* ScBC (Immm, #71): a learned potential, which relaxed it where DFT didn't MLIP-optimized volume 8.87 Å^3/atom, MLFF formation energy at the MLFF-optimized geometry -0.590 eV/atom, energy above hull after MLIP-only relaxation 98 meV/atom